HSE06 hybrid DFT gives Mg4Sn3 in Immm (+1.8% shear strain between [100] and [010]) a theoretical VBM–CBM gap of 0.00 eV. HSE06 hybrid DFT predicts that Sc2SbTe in Pmmn has a theoretical VBM–CBM gap of 0.00 eV. HSE06 hybrid DFT predicts that RhCoInAl in F-43m has a theoretical VBM–CBM gap of 0.00 eV. HSE06+D3(BJ) gives In3Se2S in P3m1 a theoretical VBM–CBM gap of 1.26 eV. DFT-LDA gives NaFeH3 in P63/mmc (spins up-down-up-down) (remark: doubtful: the gap is so narrow that the bands may be crossed or inverted) a theoretical VBM–CBM gap of 0.07 eV. HSE12+SOC gives Ni2PdCuIn8 in P422 a theoretical VBM–CBM gap of 0.00 eV. r2SCAN meta-GGA predicts that Ta2Nb4As3Bi3 in Cm (+3% biaxial strain in the (100) plane, other dimensions held) has a theoretical VBM–CBM gap of 0.00 eV. HSE06 hybrid DFT predicts that Y2ZrO2 in I4/mmm (on the lattice of La2ZrO2) has a theoretical VBM–CBM gap of 0.00 eV. MS-B86bl predicts that ZnFe2O4 in I41/amd has a theoretical VBM–CBM gap of 0.46 eV. Experimentally, ZnFe2O4 (spinel, Fd-3m) has an optical gap of 1.9 eV (bulk). WC predicts that RhSbS in Pmn21 has a theoretical VBM–CBM gap of 0.00 eV. r2SCAN meta-GGA predicts that MgO in Pm-3m (at 12 GPa) has a theoretical VBM–CBM gap of 4.17 eV. Measurements on MgO (Fm-3m) at ambient pressure find a band gap of 7.6 eV. r2SCANh predicts that Ca5MgTe5S in Cm has a theoretical VBM–CBM gap of 2.52 eV. N12-SX gives KBaHgSb in F-43m a theoretical VBM–CBM gap of 1.25 eV. HSE06 hybrid DFT gives MnTe2 in Cmce (+1.6% biaxial strain in the (001) plane) a theoretical VBM–CBM gap of 0.00 eV. GGA-PBEsol gives CdHgZn2Te4 in Pm (-1.2% biaxial strain in the (001) plane) a theoretical VBM–CBM gap of 0.39 eV. r2SCAN meta-GGA gives Au6BBi2 in Fm-3m a theoretical VBM–CBM gap of 0.00 eV. GGA-PBEsol predicts that Hf2TlC MAX phase (+3% uniaxial strain along [0001]) has a theoretical VBM–CBM gap of 0.00 eV. HSE06 hybrid DFT predicts that Al8Ge in I4/mmm has a theoretical VBM–CBM gap of 0.00 eV. HSE06+D3 gives C4H5NO4S in P-1 (+4.5% biaxial strain in the (001) plane) a theoretical VBM–CBM gap of 5.06 eV. evGW0@PBEsol gives GaBr2 in C2/m (at 6 GPa) a theoretical VBM–CBM gap of 4.24 eV. r2SCAN meta-GGA predicts that La3Zn2Ga2 in C2/m has a theoretical VBM–CBM gap of 0.00 eV. DD-r2SCANH predicts that BaAl2GeO6 in R-3 has a theoretical VBM–CBM gap of 7.14 eV. MS2 gives VNi2Si in P21/m (at 20 GPa) a theoretical VBM–CBM gap of 0.00 eV. M06-SX gives NaLi2LaP2 in P-3m1 a theoretical VBM–CBM gap of 1.31 eV. HSE06 hybrid DFT gives Au2Cr2O7 in C2/m (on the lattice of Ag2Cr2O7) a theoretical VBM–CBM gap of 0.68 eV. HSEsol gives Hf2PtS4Te2 in P3m1 (on the lattice of Hf2ZrS4Te2) a theoretical VBM–CBM gap of 0.00 eV. HSE06 hybrid DFT gives LiMgAg2Au3 in C2 a theoretical VBM–CBM gap of 0.00 eV. HSE06 hybrid DFT predicts that TiRhPdGa in F-43m has a theoretical VBM–CBM gap of 0.00 eV. HSE06 hybrid DFT predicts that GaGeSb in P-3m1 has a theoretical VBM–CBM gap of 0.00 eV. vdW-DF2 gives Nb3Te2 in I4/mmm (+0.75% uniaxial strain along [110]) a theoretical VBM–CBM gap of 0.00 eV. HSE12s predicts that Sc3CoGa3Ge2 in P-62m (-0.75% uniaxial strain along [1-100]) has a theoretical VBM–CBM gap of 0.00 eV. DD-RSH-CAM predicts that C2H6Zn in P21/c has a theoretical VBM–CBM gap of 7.13 eV.